First-principles data

| formula | space group | system | method | remark | result |
|---|---|---|---|---|---|
| ilmenite-type zinc metatitanate | - | +3% biaxial strain in the (0001) plane | DFT-PBEsol | doubtful | mean electron effective mass 3.09 electron masses |
| TaVSi6C8 | Pm | - | DFT-r2SCAN | - | lattice constant a 5.389 Å; lattice constant b 3.115 Å; lattice constant c 10.63 Å; density 4.693 g/cm³; mean distance to the nearest neighbour 1.903 Å; β of the conventional cell 100.3 ° |
| Sr5Ga5Si | P-6m2 | - | DFT-r2SCAN | - | density 4.631 g/cm³; mean distance to the nearest neighbour 3.024 Å; lattice constant a 5.694 Å; lattice constant c 10.41 Å; mean distance from the Si site to its 5 nearest neighbours 3.316 Å |
| LaPtGa3 | I4mm | - | DFT-PBEsol | - | formation energy -0.85 eV per atom |
| La2NiAlO6 | R-3 | spins alternating (10-10) planes | HISS | - | theoretical band gap 3.11 eV |
| Bi3MnFeSb3O14 | R-3m | - | PET-OMat-S (machine-learned potential) | not the ground state; without LO-TO splitting | highest zone-center phonon frequency 726 cm⁻¹ |
| Mn3Fe7Pt2Pd2 | P4mm | - | SevenNet-l3i5 (machine-learned potential) | not the ground state | elastic constant C44 79.80 GPa; Poisson's ratio (Hill average) 0.369; longitudinal speed of sound in a polycrystal 5.301 km/s; transverse speed of sound in a polycrystal 2.413 km/s; elastic Debye temperature 348.7 K |
| Ti6CoS2 | P-62m | +1.8% shear strain between [0001] and [1-100] | DFT-PBEsol | - | density of states within about 0.2 eV of the Fermi level 0.673 states/eV per atom; energy relative to the unstrained cell 1.407 meV/atom; shear stress 1.788 GPa |
| niobium disulfide | R-3m | +2.4% biaxial strain in the (0001) plane | DFT (LDA) | - | density of states within about 0.2 eV of the Fermi level 0.707 states/eV per atom; mean Fermi velocity 3.946 10⁵ m/s; energy relative to the unstrained cell 12.27 meV/atom; mean in-plane stress, positive in tension 4.310 GPa |
| AsSbSTe2 | Imm2 | - | DFT-PBEsol | - | density of states within about 0.2 eV of the Fermi level 0.594 states/eV per atom |
| PbSbAsO6 | P312 | - | DFT-PBEsol | - | theoretical smallest direct gap 2.396 eV |
| Zr2MoGe2 | P4/mbm | +3% biaxial strain in the (100) plane | DFT-PBEsol | - | volume 18.1 Å³ per atom |
| Fr2PdH4 | I4/mmm | - | PET-MAD-S 1.6 (machine-learned potential) | without LO-TO splitting | highest zone-center phonon frequency 1923 cm⁻¹ |
| HfCr6Ge6 | P6/mmm | - | DFT-PBE | - | formation energy -0.16 eV per atom |
| CSe2 | P63/mmc | - | DFT-HSE06 | - | density of states within about 0.2 eV of the Fermi level 0.511 states/eV per atom |
| AgCu | R-3m | - | SCAN+rVV10 | - | volume 14.3 Å³ per atom |
| Mn2Fe3Ni2 | I4mm | - | PBEsol+DMFT | - | largest lasting moment of a d shell in the paramagnet 1.602 μB; largest instantaneous moment of a d shell 2.302 μB; mass enhancement of the quasiparticles 2.394 |
| Ta2Ir5Co | Amm2 | - | MS1 | - | density of states within about 0.2 eV of the Fermi level 0.414 states/eV per atom |
| MnZr3O4F6 | Fm-3m | - | PBE+U | - | largest spin moment on one atom 4.710 μB |
| silver pyrosilicate | P2/c | - | mTASK | doubtful: the cell may not be fully relaxed | median energy of the optical transitions 7.300 eV |
| NbRh5 | Cmmm | -2.4% biaxial strain in the (010) plane | r2SCAN-L | - | density of states within about 0.2 eV of the Fermi level 0.843 states/eV per atom |
| Ba2SH2 | I4/mmm | on the lattice of Ra2SH2 | DFT-r2SCAN | - | median energy of the optical transitions 6.053 eV |
| Ca2NbN3 | C2/c | -2% biaxial strain in the (010) plane | DFT-r2SCAN | - | volume 15.3 Å³ per atom |
| HfTaV2O6 | R3 | - | MACE-MPA-0 (machine-learned potential) | not the ground state | volume 11.9 Å³ per atom |